| Compound | Space group | Functional | Result |
|---|---|---|---|
| orthorhombic Sc$_3$InO | Cmcm | DFT (r2SCAN) | mean Sc Bader volume 13.8 Å^3; mean In Bader volume 35.9 Å^3; mean O Bader volume 12.9 Å^3 |
| ZrCuGa2 | P4/mmm | DFT (r2SCAN) | mean Zr Bader volume 14.2 Å^3; mean Cu Bader volume 15.2 Å^3; mean Ga Bader volume 17.3 Å^3 |
| emplectite (BiCuS$_2$) | - | r2SCAN+rVV10 | mean Bi Bader volume 23.6 Å^3; mean Cu Bader volume 13.4 Å^3; mean S Bader volume 24.6 Å^3 |
| YSbS3 | P21/m | r2SCAN+rVV10 | mean Y Bader volume 14.7 Å^3; mean Sb Bader volume 20.0 Å^3; mean S Bader volume 26.7 Å^3 |
| ErCo2Si2 | I4/mmm | DFT (r2SCAN) | mean Er Bader volume 14.4 Å^3; mean Co Bader volume 13.6 Å^3; mean Si Bader volume 14.6 Å^3 |
| orthorhombic RbMnPaS$_3$ | Cmcm | r2SCAN+rVV10 | mean Rb Bader volume 27.3 Å^3; mean Mn Bader volume 13.3 Å^3; mean Pa Bader volume 20.2 Å^3; mean S Bader volume 30.4 Å^3 |
| orthorhombic Sc$_3$Fe$_4$Si$_4$ | Immm | DFT (r2SCAN) | mean Sc Bader volume 10.7 Å^3; mean Fe Bader volume 13.8 Å^3; mean Si Bader volume 19.2 Å^3 |
| trigonal Rb$_3$BaZn$_2$F$_9$ | P$\bar{3}$m1 | DFT (r2SCAN) | mean Rb Bader volume 24.9 Å^3; mean Ba Bader volume 24.8 Å^3; mean Zn Bader volume 8.7 Å^3; mean F Bader volume 15.3 Å^3 |
| trigonal Zr$_3$RuCu$_2$ | P$\bar{3}$m1 | DFT (r2SCAN) | mean Zr Bader volume 14.7 Å^3; mean Ru Bader volume 24.5 Å^3; mean Cu Bader volume 17.8 Å^3 |
| orthorhombic MnFeCuGe$_2$ | Pmma | DFT (r2SCAN) | mean Mn Bader volume 11.1 Å^3; mean Fe Bader volume 11.2 Å^3; mean Cu Bader volume 12.5 Å^3; mean Ge Bader volume 17.3 Å^3 |
| trigonal Cs$_3$Cd$_2$PaO$_6$ | P$\bar{3}$m1 | DFT (r2SCAN) | mean Cs Bader volume 38.0 Å^3; mean Cd Bader volume 22.8 Å^3; mean Pa Bader volume 15.8 Å^3; mean O Bader volume 17.6 Å^3 |
| rhombohedral NiTe$_6$O$_{13}$ | R$\bar{3}$ | r2SCAN+U | mean Ni Bader volume 9.4 Å^3; mean Te Bader volume 16.4 Å^3; mean O Bader volume 13.6 Å^3 |